Simulation summary

r2SCAN gives orthorhombic copper selenide (CuSe₂) (Pnnm, no. 58) (r2SCAN-relaxed structure, c < a < b) a mean Fermi velocity of 6.11 ×10⁵ m/s.

DD-PBE0 on HSE06 geometries predicts that the (B_{Si} + P_{Si}) complex in alpha-quartz SiO₂ (charge +1, spin 1/2, about C1 symmetry, nucleus: O with 1 B at 1.47 Å and 1 Si at 1.67 Å, with the most spin) has an isotropic ¹⁷O hyperfine coupling a of -57.9 MHz, an axial ¹⁷O hyperfine coupling b (A∥ = a + 2b) of -87.3 MHz, a quadrupole coupling eQVzz/h of ¹⁷O of 9.50 MHz and a net spin on the atom (in its Voronoi cell) of 0.527 electrons.